First-principles data

With HSE06 on r2SCAN geometries, we obtain for an In atom (bonded to 5 O; 2.52 Å from the defect) at interstitial H (charge -1; as a hydroxyl; nearest metals Ga at 2.4 Å, In at 2.5 Å, In at 2.6 Å, In at 2.6 Å and In at 2.9 Å) in amorphous indium gallium oxide with an atomic In:Ga ratio of 2:1 (remark: such values missed their lab check, which had only other elements; a learned potential made the glass; it may ionize in a larger cell; metals trap two of the electrons, and in HSE06 such forms are almost never as stable as charge +1) a ¹¹⁵In NMR quadrupolar coupling parameter C_Q of 201 MHz. Calculations on an In atom (bonded to 6 O at 2.08 to 2.35 Å) in amorphous indium zinc oxide with an atomic In:Zn ratio of 2:1 (defect-free quenched configuration #6) with HSE06 on r2SCAN geometries (remark: such values missed their lab check, which had only other elements; a learned potential made the glass) yield a ¹¹⁵In NMR quadrupolar coupling parameter C_Q of -219 MHz.